First-principles data

When ordered ZrSe0.25S0.75 (I4mm) is calculated with HSEsol (remark: doubtful: it includes the strain energy of another functional's geometry), the mixing energy relative to ZrS and ZrSe in the P4/nmm structure is 13.61 meV per atom.